α-cristobalite SiO2(101) with 4.9 single silanols per nm², band of the O-H stretch of OH bonded to B (one mode per cell) at the reacting site before the step B-O-H* + Hf(NMe2)4 → B-O-Hf(NMe2)3* + HNMe2 (earlier: BCl3 binds at O-H and loses Cl as HCl, then H2O replaces the grafted group's Cl with OH, releasing HCl (twice)), 1.6 nm² cell
functional: GGA-PBEsol
remark: not checked against measurements; rough, from few k-points
infrared intensity per cell, sum of the two in-plane polarizations: 51 km/mol